First-principles data

Task: estimate the DFT-PBEsol result for Te₂SnO₆ in No. 14.
Answer: average Sn-site bond length (6 nearest neighbors) 2.066 Å

Q: What does r2SCAN+rVV10 give for ordered SnSSe₀.₇₅Te₀.₂₅ in No. 6?
A: The average Sn-site bond length (6 nearest neighbors) is 2.676 Å.

Task: estimate the DFT-PBEsol result for Mg₅Sn₂O₇ in No. 12.
Answer: average Sn-site bond length (6 nearest neighbors) 2.506 Å

Task: estimate the DFT-r2SCAN result for BaPbSn₂O₆ in No. 8.
Answer: average Sn-site bond length (6 nearest neighbors) 2.059 Å